DFT results

## ScV2N2Cl (P-6m2)
DFT (PBE) results
density of states within about 0.2 eV of the Fermi level: 0.749 states/eV per atom

## MoRe (Cmm2), at 9 GPa
DFT (PBEsol) results
density of states within about 0.2 eV of the Fermi level: 0.898 states/eV per atom

## Si3CGe2 (Imm2), +3% biaxial strain in the (001) plane
DFT (PBE) results
density of states within about 0.2 eV of the Fermi level: 0.077 states/eV per atom

## LaPdInO4 (I4mm)
DFT-LDA results
remark: doubtful
density of states within about 0.2 eV of the Fermi level: 0.120 states/eV per atom

## Fe2CoNi2 (R-3m)
r2SCAN meta-GGA results
density of states within about 0.2 eV of the Fermi level: 0.801 states/eV per atom
spin polarisation near the Fermi level: -67.25 %
largest spin moment on one atom: 2.839 μB

## NbZrC2 (R-3m), on the lattice of HfZrC2
DFT (PBE) results
density of states within about 0.2 eV of the Fermi level: 0.343 states/eV per atom
mean Fermi velocity: 5.962 10⁵ m/s
Drude plasma energy (mean over directions): 5.266 eV
Drude plasma energy (in the basal plane): 5.120 eV
Drude plasma energy (along c): 5.547 eV
resistivity times mean free path, ρλ (mean over directions): 11.38 10⁻¹⁶ Ω m²

## Pd6AlBBi (P-6), -3.6% uniaxial strain along [0001]
r2SCAN meta-GGA results
density of states within about 0.2 eV of the Fermi level: 0.304 states/eV per atom
energy relative to the unstrained cell: 8.041 meV/atom
uniaxial stress, positive in tension: -4.912 GPa

## MgAl (P2/m), +1% uniaxial strain along [001]
DFT-LDA results
density of states within about 0.2 eV of the Fermi level: 0.455 states/eV per atom
uniaxial stress, positive in tension: 0.525 GPa

## ScAlP2 (P4/mmm)
DFT (PBE) results
density of states within about 0.2 eV of the Fermi level: 0.175 states/eV per atom
mean Fermi velocity: 5.999 10⁵ m/s

## HgSnSe3 (P3m1)
PBEsol+D3(BJ) results
density of states within about 0.2 eV of the Fermi level: 0.520 states/eV per atom

## ScNbP2I2 (P2/m)
PBE+D3(BJ) results
density of states within about 0.2 eV of the Fermi level: 0.368 states/eV per atom

## TaWGe2Si2 (C2)
DFT (PBEsol) results
density of states within about 0.2 eV of the Fermi level: 0.419 states/eV per atom